Simulation summary

r2SCAN gives Ti2TaNbCu8 (space group C2/m) a Nb–neighbour distance averaged over the 14 closest atoms of 2.731 angstrom and a Ta–neighbour distance averaged over the 14 closest atoms of 2.726 angstrom.
r2SCAN predicts that Ru2NbTa3 (space group Amm2, no. 38) has a Nb–neighbour distance averaged over the 14 closest atoms of 2.966 angstrom.